1. gallium nitride (GaN) [P6_3mc], ordered alloy with Al on 1 of 2 Ga sites, wurtzite structure, neutral GaAlN2 cell of symmetry P3m1, Al fills whole (0001) planes, in tension along [0001], other stresses relaxed: PBEsol true axial stress σ_t under 15% tensile strain 37.1 GPa, true axial stress σ_t under 16.2% tensile strain 36.6 GPa, true axial stress σ_t under 17.5% tensile strain 35.2 GPa